Simulation summary

We ran HSE06 on the (110) surface of rutile titania (13.0 Å film) and found that its theoretical min. direct gap is 3.633 eV. In experiments on bulk TiO2 (rutile, P42/mnm), the smallest direct gap is 3.2 eV.
We ran vdW-DF on neutral Sb on the Pt site (Sb(Pt)) in half-Heusler MgPtSb (24-atom cell) and found that its mean density of states in a window of roughly ±0.4 eV centred on E_F is 0.293 states/eV per atom.
When substitutional Bi on the W site (Bi(W)) in WMoSe2Te2 (#156) (under +2.25% of biaxial strain in the (0001) plane, 1 in 4) is calculated with rev-vdW-DF2, the substitution energy is 3.53 eV.
When the (110) surface of Ti2GaAl (#47) (4.6 Å film) is calculated with PBE, the mean density of states in a window of roughly ±0.2 eV centred on E_F is 1.635 states/eV per atom.
When Ti2Sn2MoSe10 (C2) is calculated with rev-vdW-DF2, the ΔH_f is -0.64 eV atom⁻¹.
We ran rev-vdW-DF2 on an isolated sheet of W2Se3S (#8) (1 layer) and found that its m_e* is 0.43 m_e.
We ran PBEsol+D3 on a neutral In monovacancy (V(In)) in InGa3Se4 (#156) (32-atom cell) (remark: doubtful: the moment doesn't fit the electron count, so bands are partly filled on this k-mesh) and found that its net spin magnetic moment per cell is 0.769 μB and its largest local spin magnetic moment μ_spin is 0.116 μB.
We ran PBE on Ti4AlGeC2 (#187) (under -1.2% of biaxial strain in the (0001) plane (on the ordered crystal's own axes)) and found that its cell parameter a is 3.041 Å and its c-axis length is 13.46 Å.
When the (010) surface of WMo2 (#69) (6.7 Å film) is calculated with r2SCAN, the surface energy is 3.23 J/m².
We ran MACE-MPA-0+D3(BJ) (machine-learned potential) on a neutral Si vacancy in Mg2SiO4 (Fd-3m) (56-atom cell, from the pure elements) and found that its formation energy E_f is 15.77 eV.
We ran SevenNet-l3i5 (machine-learned potential) on substitutional O on the N site (O(N)) in Hf4CN2 (#139) (1 in 10) and found that its substitution energy is -0.83 eV.
We ran PBEsol on Mg4ZnO5 (C2/m) and found that its lowest optical-branch frequency at the BZ center (negative for an imaginary mode) is 146.6 cm⁻¹.
We ran HSEsol on a neutral F interstitial in Ba2CaWO6 (I4/m) (30-atom cell) and found that its theoretical HOMO-LUMO gap is 3.125 eV, its net spin magnetic moment per cell is 1 μB and its largest local spin magnetic moment μ_spin is 0.480 μB.
When the (001) surface of MoCo2B4 (#71) (6.2 Å film) is calculated with PBEsol, the surface energy is 2.74 J/m².
We ran PBEsol on the (010) surface of PtPdGe2 (P21/m) (5.5 Å film) and found that its mean NN distance is 2.457 Å, its film thickness measured between the outermost atomic centers is 3.601 Å and its minimum nearest-neighbour distance is 2.435 Å.
We ran PBE on AlVC2 (#186) and found that its theoretical largest gap near E_F is 0.578 eV and its theoretical HOMO-LUMO gap is 0.578 eV.